GeH(NH₂) insertion into H₃C-SiH₃ was studied in MP2 (Psi4), where its insertion activation energy ΔE‡ equals 136.81 kJ/mol and its reaction energy ΔE equals -72.32 kJ/mol.
Within PET-MAD (a learned potential), P hopping along Si⁰-Si³⁺-NH(for O) at a Si(110)/SiO2 interface, model C (entry 40: Si-Si 2.34 Å, Si-O-Si 140°) is found to have a defect formation energy E_form, taking the atom in crystalline silicon as the reference of 2.88 eV and a site energy difference (final site minus initial site) of 0.872 eV.
substitutional As on Si site 1 (1 Ti and 4 Si neighbors) in layer 2 of the a-Ti₀.₅₀Si₀.₅₀/Si interface (sample 11) was studied in a tunnelling model on r²SCAN (VASP, unrelaxed), where its log10(ρc [Ω·cm²]) equals -9.31.
Within PET-MAD (a learned potential), a Σ5(210) grain boundary in Cu with S in hole 1 and its roomy atom taken out and its tight atom taken out, in a 4-fold cell is found to have a segregation energy per defect of -0.528 eV and a volume expansion per unit boundary area of 0.659 Å.
a Σ17(410) grain boundary in Cu with its roomy atom taken out and its tight atom taken out was studied in PET-MAD (a learned potential, grain ang: 16, relaxed ang: 12), where its segregation energy per defect equals -0.735 eV and its volume expansion per unit boundary area equals 0.447 Å.
Within PET-OMATPES (a learned potential), the N-doped Co Σ5(210) grain boundary (interstitial site 1, 2× cell) is found to have a segregation energy per defect of -0.529 eV, an EGB of 1.21 J m⁻² and a volume expansion per unit boundary area of 0.380 Å.
a Σ27(115) rhodium grain boundary with boron occupying interstice 1 was studied in PET-MAD (a learned potential), where its segregation energy per defect equals -1.16 eV, its EGB equals 0.269 J m⁻² and its volume expansion per unit boundary area equals 0.497 Å.
a substitutional antimony impurity at the a-Ti₀.₃₃(Si,Ge)0.67-on-Si₀.₅Ge₀.₅ contact (sample 3, atomic plane 4, Si site 1, first shell of 2 Ge and 2 Si) was studied in PET-MAD (a learned potential, unrelaxed), where its segregation energy E_seg from the bulk equals 0.0308 eV.